DFT results

With PBEsol on HSE06 geometries, we obtain for a Si$_\text{Y}$ center in C-type Y$_{2}$O$_{3}$ (charge +2, spin 1/2, on the Y site with 6 O at a mean 2.28 Å, about C1 symmetry, nucleus: Y with 6 O at 2.21 to 2.48 Å, 2.23 Å from the atom with the most spin) (remark: the isotropic part lacks core polarization) an isotropic ⁸⁹Y hyperfine coupling a of 6.83 MHz and an axial ⁸⁹Y hyperfine coupling b (A∥ = a + 2b) of 0.13 MHz.